Simulation summary

zero-bias junction of w-Al0.67Sc0.33N(0001) with Ti-terminated TiN(111) on both sides, 8 cation planes thick, ordered alloy with zigzag chains of the rarer cation, rock-salt TiN strained to fit the film, abrupt single-domain model, with W in place of the metal of the electrode's first plane at its top interface, polarized toward the top interface, planes counted from the interface that the polarization points away from; r2SCAN+rVV10 (remark: not checked against measurements; the electrode is strained by up to 5.6%; an electrode reconstructed); mean Bader charge per cation in cation plane 7 2.22 e; mean Bader charge per cation in cation plane 8 2.08 e